| Formula | Symmetry | Case | Functional | Computed band gap [eV] |
|---|---|---|---|---|
| MgPt2In | I4/mmm | -3% biaxial strain in the (001) plane | r2SCAN-L | 0.00 |
| In3GaP3Sb | R3m | +1.5% uniaxial strain along [1-100] | hybrid DFT (HSE06) | 0.64 |
| CdLaZnIn2 | I-4m2 | - | HISS+SOC | 0.00 |
| ordered CdSiP$_{1.5}$Sb$_{0.5}$ | C2, #5 | - | DFT (r2SCAN) | 1.12 |
| ZrRuTe | F$\bar{4}$3m, #216 | - | DFT (LDA) | 0.81 |
| Cu$_{3}$VS$_{3}$Se | R3m, #160 | - | evGW0@r2SCAN | 2.33 |
| TaWMo3 | I4mm | - | hybrid DFT (HSE06) | 0.00 |
| MoNb$_{5}$N$_{6}$ | P$\bar{6}$2m, #189 | - | rMS-RPBEl | 0.00 |